## orthorhombic Sc₂BaS₄ (Pnma, orthorhombic)
HSE06 hybrid DFT results
calculated E_gap: 2.26 eV

## orthorhombic Ga₃Fe₂Mn (Cmmm, orthorhombic)
r2SCAN meta-GGA results
calculated E_gap: 0.00 eV

## Ag3AmF8 (C2/m)
HSE06 hybrid DFT results
calculated E_gap: 0.88 eV

## LiCuO2 (C2/m)
HSE06 hybrid DFT results
calculated E_gap: 2.32 eV